{"compound": "Fe3Ir8", "space_group": "C2/m", "system": "(010) surface, ending in Fe3Ir8 over Fe3Ir8", "method": "r2SCAN", "electron work function [eV]": 5.2}
{"compound": "monoclinic Sr₃W₂O₉", "space_group": "C2/c", "system": "lanthanum atom occupying a strontium lattice site (La_Sr), site 4e, (x, y, z) = (0, 0.24, 0.25), μ limit with the lowest defect E_form", "method": "r2SCAN with HSE06 band edges", "remark": "further charges may be stable", "formation energy with the Fermi level at midgap [eV]": -1.35}